{"formula": "CuCoHf4", "sg": "C2/m", "case": "ε_[010] = -1.5%, uniaxial", "xc": "GGA-PBE", "a-axis lattice constant [Å]": 11.35, "unit cell dimension b [Å]": 3.133, "c-axis lattice parameter [Å]": 6.393, "density ρ [g/cm^3]": 12.74, "mean NN distance [Å]": 2.777, "smallest first-neighbour distance of copper [Å]": 2.807}
{"formula": "Gd4Ni13C4", "sg": "Cmmm", "xc": "PBE+U", "a-axis lattice constant [Å]": 11.78, "unit cell dimension b [Å]": 12.03, "c-axis lattice parameter [Å]": 3.888}
{"formula": "ZnNi2PdSb4", "sg": "P2/m", "case": "biaxially strained by +1.5% in the (100) plane", "xc": "GGA-PBE", "a-axis lattice constant [Å]": 5.255, "unit cell dimension b [Å]": 4.203, "c-axis lattice parameter [Å]": 7.312, "density ρ [g/cm^3]": 7.981, "mean NN distance [Å]": 2.640, "smallest first-neighbour distance of zinc [Å]": 2.628}
{"formula": "HgCdS2", "sg": "P3m1", "case": "ε_[11-20] = -2%, uniaxial", "xc": "GGA-PBEsol", "a-axis lattice constant [Å]": 4.158, "c-axis lattice parameter [Å]": 13.58, "density ρ [g/cm^3]": 6.256, "mean NN distance [Å]": 2.530, "smallest first-neighbour distance of sulfur [Å]": 2.523, "first-shell S bond distance (max.) [Å]": 2.546}